Q: What does PBEsol give for Ta₅Nb₃Pt₄ (space group I4mm)?
A: The DOS within ~0.4 eV of E_F is 0.767 states/eV per atom, the Hill-averaged shear modulus G_H is 74.55 GPa, the Hill-averaged Young's modulus is 201.7 GPa, the largest normal-mode wavenumber at the simulation cell's Brillouin-zone center is 239.1 cm-1, the mixing enthalpy with respect to P4/nmm Nb₂Pt and P4/nmm Ta₂Pt is -16.62 meV atom⁻¹ and the Hill-averaged Poisson ratio is 0.353.

Task: estimate the PET-OMAD-S (machine-learned potential) result for TaIr₂In (space group I4/mmm).
Answer: Hill-averaged shear modulus G_H 105.2 GPa, Hill-averaged Young's modulus 276.8 GPa, C11 342.8 GPa, C12 208.8 GPa, C13 187.5 GPa and C33 403.1 GPa

Task: estimate the r2SCAN result for RbKO₂ (space group C2/c) (under uniaxial strain of +2.25% in the [001] direction).
Answer: lowest optical phonon frequency at Γ (imaginary shown as negative) 67.31 cm-1

Q: What does SOGGA11 give for Tl₄O₄Cl₂IBr (space group Fmm2) (remark: doubtful: it includes the strain energy of another functional's geometry)?
A: The enthalpy of formation is -0.4 eV atom⁻¹.

Task: estimate the TASK result for Rb2PdClF2Br (space group Amm2) (remark: doubtful).
Answer: harmonic average of the effective mass of holes over crystal directions 2.990 m0

Task: estimate the PBEsol result for NaInH₄ (space group Cmcm).
Answer: average electronic part of the relative permittivity 3.358 and long-wavelength refractive index n_∞ averaged over polarisation directions 1.833

Task: estimate the OFR2 result for WMo₂Al (space group Ama2) (remark: doubtful: it includes the strain energy of another functional's geometry).
Answer: enthalpy of formation -0.2 eV atom⁻¹

Task: estimate the PBEsol result for AgGaI₄ (space group I4̄).
Answer: volume per atom 38 Å3/atom

Q: What does rVV10 give for LiHgBr₃ (space group C2/m) (biaxial ε_∥ = -1%, (001) plane)?
A: The volume per atom is 29 Å3/atom.

Task: estimate the PBEsol result for SrGeTe2 (space group R-3m) (on the lattice of CaGeTe2).
Answer: theoretical min. direct gap 1.540 eV

Q: What does PBEsol give for Ca3PbS4 (space group P4/mmm) (at 4 GPa)?
A: The lowest optical phonon frequency at Γ (imaginary shown as negative) is 50.32 cm-1.

Task: estimate the OFR2 result for TlAlS₂ (space group I4̄m2).
Answer: volume per atom 23 Å3/atom

Q: What does r2SCAN give for Cs₂HfBr₄I₂ (space group I4/mmm)?
A: The volume per atom is 40 Å3/atom.

Q: What does r2SCAN give for B₅P₃Sb₂ (space group R3m) (+3% biaxial strain parallel to (0001), zero out-of-plane strain)?
A: The strain energy is 26.29 meV atom⁻¹ and the average in-plane normal stress (+ tensile, − compressive) is 9.237 GPa.

Q: What does HISS give for AgPS (space group Pnma)?
A: The theoretical min. direct gap is 1.398 eV.

Task: estimate the r2SCAN result for Ba₃Ti₂S₆ (space group I4/mmm) (biaxial ε_∥ = -1%, (001) plane) (remark: doubtful).
Answer: strain energy 2.144 meV atom⁻¹ and average in-plane normal stress (+ tensile, − compressive) -1.420 GPa